compound & space group & case & functional & remark & a_iso(²⁷Al) [MHz] & axial part b of the aluminum-27 hyperfine interaction (A∥ = A_iso + 2b) [MHz] \\
\hline
alpha-aluminum(III) oxide & No. 167 & Y–C complex (YAl–CAl), charge +2, spin 1/2, about C1 symmetry, nucleus: Al with 6 O at 1.82 to 2.00 Å, 1.82 Å from the atom with the most spin & PBEsol on HSE06 geometries & the isotropic part lacks core polarization & -19.8 & 1.37 \\